Computed values

* tetragonal Y2VIr4Si3 in P-4m2, #115: r²SCAN Weiss temperature 159 K
* Sn(100) on β-gallia-type Ga2O3(100): r²SCAN+rVV10 separation between the metal and substrate slabs 3.03 Å